With LAK, we obtain for N on O's site in a stack of monoclinic HfO2(001) between Ti3AlC(001) electrodes (8.7 angstrom from the electrode's outer atomic plane at interface no. 1, inside monoclinic HfO2, bonding partners 3 Hf, 7.5×10¹³ per square centimetre) (remark: one site in one model) a charge state at the electrode's Fermi level of -1 e, a number of Bader electrons that the electrode gains from the defect of -0.17 and a Bader charge of the N atom of -1.73 e.
With r²SCAN, we obtain for La on Hf's site in a stack of amorphous HfO2 between TiN(001) electrodes with 5.2 more O per nm² (9.5 Å from the electrode's outer plane at interface 2, in the amorphous HfO2, at a site bonded to 7 O, 8.6×10¹³ per cm²) (remark: one site in one model) a charge state at the electrode's Fermi level of -1 e, a number of Bader electrons that the electrode gains from the defect of -0.31, a Bader charge of the La atom of 2.16 e and a length of the La atom's shortest bond, to O of 2.27 Å.
Calculations on H_i in an m-ZrO2(010) stack between TiN(001) electrodes with 5.5 O/nm² in excess (at a distance of 7.6 Å from the surface atomic plane of the electrode at interface 1, within monoclinic ZrO2, areal concentration 9.2×10¹³ cm⁻²) with LAK (remark: one site in one model) yield a charge state at the electrode's Fermi level of 1 e, a number of Bader electrons that the electrode gains from the defect of 0.38 and a Bader charge of the H atom of 0.58 e.
With r²SCAN, we obtain for N_O in the TaN(001)/a-Al2O3/TaN(001) stack with 4.8 excess O per nm² (distance to the outermost electrode plane 8.8 Å, interface 1, in am-Al2O3, coordination 3 Al, sheet density 8.0×10¹³ cm⁻²) (remark: one site in one model) a charge state at the electrode's Fermi level of -1 e, a number of Bader electrons that the electrode gains from the defect of -0.38, a Bader charge of the N atom of -2.43 e and a length of the N atom's shortest bond, to Al of 1.76 Å.